Calculated properties

MACE-MPA-0 (machine-learned potential) run on ScAlSi2O7 (C2) (remark: without LO-TO splitting) finished: highest optical phonon frequency at Γ = 1053 cm-1